Simulation summary

Calculations on the (001) surface of TiO2 (Pnma) (4.5 Å film) with HSEsol yield a calculated bandgap of 3.64 eV. Experiment gives TiO2 (TiO2(B)) a band gap of 3.0 eV (n-type).